DFT results

Na4K2Cs2Te3Se (Pm) / MACE-MPA-0 (machine-learned potential) / energy of mixing from CsKNa2Te2 and CsKNa2Se2 in the P21/m structure: 9.164 meV/atom